Computed values

tetragonal Ca₄AgZn in P4/mmm / r2SCAN / hyperbolic bandwidth: 0.00 eV / absorptive part ε2 of the interband dielectric function averaged from 800 to 2500 nm: 20
monoclinic Pd₂AgGa₆ in C2/m / r2SCAN / hyperbolic bandwidth: 0.00 eV / absorptive part ε2 of the interband dielectric function averaged from 800 to 2500 nm: 34
hexagonal IrGe in P6₃/mmc / r2SCAN / hyperbolic bandwidth: 0.00 eV / absorptive part ε2 of the interband dielectric function averaged from 800 to 2500 nm: 15
monoclinic Ba₂Pd₂Al in C2/c / r2SCAN / hyperbolic bandwidth: 0.00 eV / absorptive part ε2 of the interband dielectric function averaged from 800 to 2500 nm: 35
tetragonal LaAu₄Sn₆ in I4̄2m / r2SCAN / hyperbolic bandwidth: 0.00 eV / absorptive part ε2 of the interband dielectric function averaged from 800 to 2500 nm: 62
orthorhombic Sr₃Au₃Al₂ in Cmcm / r2SCAN / hyperbolic bandwidth: 0.00 eV / absorptive part ε2 of the interband dielectric function averaged from 800 to 2500 nm: 37
tetragonal TmNi₂Si₂ in I4/mmm / r2SCAN / hyperbolic bandwidth: 0.00 eV / absorptive part ε2 of the interband dielectric function averaged from 800 to 2500 nm: 29
hexagonal Co₂AsTe in P6̄m2 / r2SCAN / hyperbolic bandwidth: 0.00 eV / absorptive part ε2 of the interband dielectric function averaged from 800 to 2500 nm: 43
monoclinic MgPt₆Al₅ in C2/m / r2SCAN / hyperbolic bandwidth: 0.00 eV / absorptive part ε2 of the interband dielectric function averaged from 800 to 2500 nm: 24
orthorhombic Sc₇Pd₂TeSe in Imm2 / r2SCAN / hyperbolic bandwidth: 0.00 eV / absorptive part ε2 of the interband dielectric function averaged from 800 to 2500 nm: 29
tetragonal Ni₉GaSi₂ in P4/mmm / r2SCAN / hyperbolic bandwidth: 0.00 eV / absorptive part ε2 of the interband dielectric function averaged from 800 to 2500 nm: 63
Y2PtS in R-3m / r2SCAN / hyperbolic bandwidth: 0.00 eV / absorptive part ε2 of the interband dielectric function averaged from 800 to 2500 nm: 18
tetragonal Ca₂IrAuN in P4/mmm / r2SCAN / hyperbolic bandwidth: 0.21 eV / absorptive part ε2 of the interband dielectric function averaged from 800 to 2500 nm: 13
orthorhombic LaAg₅Ga₂ in Immm / r2SCAN / hyperbolic bandwidth: 0.00 eV / absorptive part ε2 of the interband dielectric function averaged from 800 to 2500 nm: 42
hexagonal BaPd₄Ga₆ in P6̄m2 / r2SCAN / hyperbolic bandwidth: 0.00 eV / absorptive part ε2 of the interband dielectric function averaged from 800 to 2500 nm: 55
tetragonal Ni₆AlGe in P4/mmm / r2SCAN / hyperbolic bandwidth: 0.00 eV / absorptive part ε2 of the interband dielectric function averaged from 800 to 2500 nm: 61